DFT results

- gas-phase reaction CH3C(CH2)NC(CH3)NC(CH3)CH3 → CH3C(CH2)NCCH3 + CH3C(CH3)N: ωB97M(2)//PBE0-D3(BJ) (remark: not checked against measurements) enthalpy change for the reaction at 298 K 337.1 kJ/mol
- gas-phase reaction MoOCl4 + SiF(OH)(OSiH3)2 → Mo(OSiF(OSiH3)2)(OH)Cl4, second reactant: a molecular model of a silanol beside a fluoride; surface modeled: silica: r²SCAN-D4//ωB97X-D3(BJ) (remark: not checked against measurements) molar reaction enthalpy ΔrH at T = 298 K 24.7 kJ/mol
- gas-phase reaction SiCl(CH3)3 + SiH3N(CH3)2 → Si(CH3)3(N(CH3)2) + SiH3Cl: PBE0-D3(BJ)//ωB97X-D3(BJ) (remark: not checked against measurements) molar reaction enthalpy ΔrH at T = 298 K 17.0 kJ/mol
- gas-phase abstraction WH2Cp2 + H → WHCp2 + H2: PBE0-D3(BJ)//ωB97X-D3(BJ) (remark: the same calculation in ωB97M-V missed its lab check on transition metals' reaction enthalpies; strong spin-orbit coupling is left out) molar reaction enthalpy ΔrH at T = 298 K -119.0 kJ/mol
- gas-phase reaction WCl5 + H2O → WCl4(OH) + HCl: ωB97M(2)//PBE0-D3(BJ) (remark: not checked against measurements; spin-orbit coupling is treated only roughly) ΔH(298 K) of reaction -11.8 kJ/mol
- gas-phase reaction Ti(NEt2)4 + H2S → Ti(NEt2)3(SH) + HNEt2: r²SCAN-D4//PBE0-D3(BJ) (remark: not checked against measurements) ΔH(298 K) of reaction -53.2 kJ/mol
- gas-phase reaction HfCp2Cl2 + SiH(NH2)3 → HfHCp2Cl + SiCl(NH2)3, second reactant: a molecular model of a hydride on nitride; surface modeled: silicon nitride: PW6B95-D3(BJ)//ωB97X-D3(BJ) (remark: not checked against measurements) molar reaction enthalpy ΔrH at T = 298 K 57.1 kJ/mol
- gas-phase reaction CH2CHC(O)CHCHCCH → CH2CHCO + CHCHCCH: optB88-vdW//PBE0-D3(BJ) (remark: not checked against measurements) enthalpy change for the reaction at 298 K 381.5 kJ/mol
- gas-phase reaction Al(N(CH3)2)2(Me-amd) → Al(N(CH3)2)(Me-amd) + N(CH3)2, Me-amd: N,N'-dimethylacetamidinate: r²SCAN-D4//PBE0-D3(BJ) (remark: not checked against measurements) enthalpy change for the reaction at 298 K 361.0 kJ/mol
- gas-phase reaction In(iPr-amd)3 + H2O → In(OH)(iPr-amd)2 + HiPr-amd, iPr-amd: N,N'-diisopropylacetamidinato: ωB97M-V//PBE0-D3(BJ) (remark: not checked against measurements) ΔH(298 K) of reaction 52.5 kJ/mol, ΔG (298 K, 1 bar) 27 kJ/mol, ΔG (500 K, 1 bar) 9 kJ/mol, ΔG (700 K, 1 bar) -9 kJ/mol
- gas-phase reaction SiI3OCH(CH3)2 → CH3CHCH2 + SiI3OH: RPBE//PBE0-D3(BJ) (remark: not checked against measurements) enthalpy change for the reaction at 298 K 29.8 kJ/mol
- gas-phase reaction Ru(C2H5)Cp(CO)2 + B(OH)(OSiH3)2 → Ru(OB(OSiH3)2)Cp(CO)2 + C2H6, second reactant: a molecular model of boron's hydroxyl; surface modeled: silica: PW6B95-D3(BJ)//ωB97X-D3(BJ) (remark: not checked against measurements) molar reaction enthalpy ΔrH at T = 298 K -24.1 kJ/mol
- the gas-phase reaction GaH3 + NH3 → GaH2(NH2) + H2: ωB97M(2)//PBE0-D3(BJ) (remark: not checked against measurements) ΔH(298 K) of reaction -42.6 kJ/mol
- gas-phase silylation Pt(MeCp)(CH3)3 + SiH2Cl2 → Pt(SiHCl2)(MeCp)(CH3)2 + CH4: PBE0-D3(BJ)//ωB97X-D3(BJ) (remark: not checked against measurements) molar reaction enthalpy ΔrH at T = 298 K -159.2 kJ/mol
- gas-phase reaction RuO4 + SiH(OSiH3)3 → RuO2(OSi(OSiH3)3)(OH), second reactant: a molecular model of a hydride; surface modeled: silica: r²SCAN-D4//ωB97X-D3(BJ) (remark: not checked against measurements) molar reaction enthalpy ΔrH at T = 298 K -275.1 kJ/mol
- gas-phase reaction In(hfac) + H2O → In(OH) + Hhfac, hfac: hexafluoroacetylacetonato: PBE0-D3(BJ) (remark: not checked against measurements) ΔH(298 K) of reaction 93.8 kJ/mol, ΔrS(298 K, 1 bar) 23 J/(mol K)
- the gas-phase insertion TiCpCl3 + SiCl2 → Ti(SiCl3)CpCl2: PW6B95-D3(BJ)//ωB97X-D3(BJ) (remark: the same calculation in ωB97M-V missed its lab check on transition metals' reaction enthalpies) molar reaction enthalpy ΔrH at T = 298 K -118.1 kJ/mol
- gas-phase ligand exchange Mo(CH2CHCH2)Cp(CO)2 + AlCl3 → MoCpCl(CO)2 + Al(CH2CHCH2)Cl2: PBE0-D3(BJ)//ωB97X-D3(BJ) (remark: not checked against measurements) molar reaction enthalpy ΔrH at T = 298 K 156.6 kJ/mol
- the gas-phase oxidative addition Ru(C2H5)Cp(CO) + SiH2Cl2 → RuH(SiHCl2)(C2H5)Cp(CO): ωB97M-V//ωB97X-D3(BJ) (remark: this method missed its lab check on transition metals' reaction enthalpies; the bond is only partly broken in the product) molar reaction enthalpy ΔrH at T = 298 K -116.8 kJ/mol, Gibbs free energy of reaction at 100 °C and 1 bar -48.5 kJ/mol, Gibbs free energy of reaction at 200 °C and 1 bar -29.4 kJ/mol, Gibbs free energy of reaction at 300 °C and 1 bar -10.4 kJ/mol, Gibbs free energy of reaction at 400 °C and 1 bar 8.5 kJ/mol
- gas-phase reaction SiH3I → SiH2 + HI: RPBE//PBE0-D3(BJ) (remark: not checked against measurements) enthalpy change for the reaction at 298 K 283.5 kJ/mol
- gas-phase reaction WCp2H2 + NH3 → WCp2H(NH2) + H2: PBE0-D3(BJ) (remark: not checked against measurements) ΔH(298 K) of reaction 69.4 kJ/mol, ΔrS(298 K, 1 bar) -26 J/(mol K)
- gas-phase reaction AlMe2(OiPr) + NH3 → AlMe2(NH2) + iPrOH: CCSD(T)//PBE0-D3(BJ) (remark: not checked against measurements) ΔH(298 K) of reaction 44.8 kJ/mol
- gas-phase reaction Ti(OiPr)4 → TiH(OiPr)3 + Me2CO: PBE0-D3(BJ) (remark: not checked against measurements) ΔH(298 K) of reaction 204.1 kJ/mol, ΔrS(298 K, 1 bar) 204 J/(mol K)
- gas-phase reaction Cu(P(CH3)3)(acac) → Cu(P(CH3)3) + acac, acac: acetylacetonate: rev-vdW-DF2//PBE0-D3(BJ) (remark: not checked against measurements) enthalpy change for the reaction at 298 K 408.0 kJ/mol
- gas-phase reaction Ru(tmm)(CO)2 + Si(NH2)(OSiH3)3 → RuH(NHSi(OSiH3)3)(tmm)(CO)2, second reactant: a molecular model of an amino group on oxide; surface modeled: silicon oxynitride; tmm: trimethylenemethane: PBE0-D3(BJ)//ωB97X-D3(BJ) (remark: not checked against measurements; the pair has a much lower bound form, so the molecule may stay on the site instead; a species has a lower, rearranged form; a species is a high-lying triplet, not what would really form) molar reaction enthalpy ΔrH at T = 298 K 139.0 kJ/mol
- the gas-phase reaction Al(CH3)3 + B(OH)(OSiH3)2 → Al(OB(OSiH3)2)(CH3)2 + CH4, second reactant: a molecular model of boron's hydroxyl; surface modeled: silica: PBE0-D3(BJ)//ωB97X-D3(BJ) (remark: not checked against measurements; the new group bends back onto the metal, which a surface may not allow) molar reaction enthalpy ΔrH at T = 298 K -157.8 kJ/mol
- the gas-phase reaction Si(CH3)3(OH) → C2H6 + Si(CH3)(OH): rev-vdW-DF2//PBE0-D3(BJ) (remark: not checked against measurements) enthalpy change for the reaction at 298 K 212.6 kJ/mol
- gas-phase reaction AlH(CH3)Cl → AlCl + CH4: rev-vdW-DF2//PBE0-D3(BJ) (remark: not checked against measurements) enthalpy change for the reaction at 298 K 48.8 kJ/mol
- the gas-phase reaction TaCl4(NHiPr) → TaCl4(NH2) + propene: r²SCAN-D4//PBE0-D3(BJ) (remark: not checked against measurements) ΔH(298 K) of reaction 76.2 kJ/mol
- insertion channel of the gas-phase SiF2 + NbF5 reaction leading to Nb(SiF3)F4: ωB97M-V//ωB97X-D3(BJ) (remark: this method missed its lab check on transition metals' reaction enthalpies) molar reaction enthalpy ΔrH at T = 298 K -99.8 kJ/mol, Gibbs free energy of reaction at 100 °C and 1 bar -42.2 kJ/mol, Gibbs free energy of reaction at 200 °C and 1 bar -26.2 kJ/mol, Gibbs free energy of reaction at 300 °C and 1 bar -10.3 kJ/mol, Gibbs free energy of reaction at 400 °C and 1 bar 5.5 kJ/mol
- the gas-phase reaction Ir(EtCp)(cod) + HF → IrF(cod) + EtCpH, cod: 1,5-cyclooctadiene: PBE0-D3(BJ) (remark: not checked against measurements) ΔH(298 K) of reaction 186.7 kJ/mol, ΔrS(298 K, 1 bar) 64 J/(mol K)
- gas-phase reaction Ru(CH2CHCHCH2)(PhEt) → Ru(CH2CHCHCH2) + PhEt, PhEt: ethylbenzene: RPBE//PBE0-D3(BJ) (remark: not checked against measurements) enthalpy change for the reaction at 298 K 228.7 kJ/mol